DFT results

compound, space group, case, theory, remark, result, expt.
ordered In₀.₅Ga₀.₅As, P3m1, biaxially strained by -0.8% in the (0001) plane, MACE-MPA-0 (machine-learned potential), without LO-TO splitting, maximum zone-center phonon frequency (no LO-TO splitting) 240 cm-1, -
MnPdTi2O6, R3, -, PBEsol, doubtful, density of states within about 0.2 eV of the Fermi energy 0.249 states/eV per atom; spin polarisation in the vicinity of the Fermi level 97.32 %, -
Rb₅Ag₃, P3m1, -, PBE, -, density of states within about 0.2 eV of the Fermi energy 0.524 states/eV per atom, -
V6BiSb, P-6m2, -, PBE, -, ρ 8.280 g/cm^3; average nearest-neighbor distance 2.576 angstrom; a 5.659 angstrom; c 4.602 angstrom; average of the 12 shortest interatomic distances from the V site 2.810 angstrom, -
Cu₂FeSnS₄, Fmm2, -, PBE, -, maximum site-projected spin moment 2.904 μ_B, -
ScN, P6₃mc, lattice fixed to that of InN, SevenNet-l3i5 (machine-learned potential), -, second-order elastic constant C44 49.60 GPa; ν (Hill average) 0.299; longitudinal acoustic velocity (polycrystalline average) 7.115 km/s; transverse sound velocity v_t of the polycrystalline aggregate 3.812 km/s; Debye characteristic temperature from elastic data 501.8 K, unstrained ScN (Fm-3m): Debye temperature = 721 K
HfZr₂N₃, Cm, under uniaxial strain of +1.2% in the [001] direction, PET-OMAD-S (machine-learned potential), -, mean atomic volume 11.7 Å3/atom, -
AlGaZnO₄, R3m, under uniaxial strain of +1.5% in the [112̄0] direction, PBE, doubtful, direction-averaged hole mass m_h (harmonic mean) 1.217 m0, -
Eu3Pd6Sn5, Pmmn, -, PBE+U, -, enthalpy of formation -0.69 eV per atom, -
double perovskite Cs₂AgSbCl₆, Fm3̄m, -, PBEsol, -, calculated lowest direct bandgap 2.275 eV, -
ordered WS₀.₅Se₁.₅, Pmn2₁, -, rev-vdW-DF2, -, mean atomic volume 20.0 Å3/atom, -
BaLaGaO₄, I4mm, -, PBE, -, second-order elastic constant C13 85.78 GPa; second-order elastic constant C44 51.80 GPa; ν (Hill average) 0.300; longitudinal acoustic velocity (polycrystalline average) 5.240 km/s; transverse sound velocity v_t of the polycrystalline aggregate 2.802 km/s; Debye characteristic temperature from elastic data 380.9 K, -
Bi₇As₃, Cm, "-3% (010) biaxial strain, out-of-plane dimension fixed", LDA, doubtful, density of states within about 0.2 eV of the Fermi energy 0.152 states/eV per atom, -
PtNiCo₂, C2/m, -, PET-OMat-S (machine-learned potential), -, enthalpy of formation -0.03 eV per atom, -
Sr2ZrPbO6, P4/mmm, -, PBEsol, -, mean atomic volume 14.6 Å3/atom, -
GaAlP2, P-4m2, -, LDA, -, mean atomic volume 19.8 Å3/atom, -
ordered W₀.₂Mo₀.₈, Fmmm, biaxially strained by +1% in the (001) plane, MACE-MPA-0 (machine-learned potential), -, mean atomic volume 15.9 Å3/atom, -
HfSTe, -, two-dimensional crystal, revPBE, -, calculated energy band gap 0.17 eV, -
LaInSc2O6, R3, -, RPBE, -, enthalpy of formation -2.81 eV per atom, -
K₂CuBiBr₆, Fm3̄m, -, RPBE, -, direction-averaged hole mass m_h (harmonic mean) 0.450 m0, -
Cd₂MnTe₃, Cm, under uniaxial strain of +3% in the [010] direction, PBEsol, -, electron effective mass 0.13 m0, -
BaCaTi₂O₆, P4/mmm, biaxially strained by +3% in the (110) plane, GLLB-SC, -, electron effective mass 0.79 m0, -
Ni3Pt, Fm-3m, -, PBE, -, net spin moment 0.50 μB per atom, Ni0.75Pt0.25 (alloy): saturation moment per atom = 0.44 μB
tetragonal GeO₂, -, at 12 GPa, PBEsol, -, direction-averaged hole mass m_h (harmonic mean) 1.211 m0, -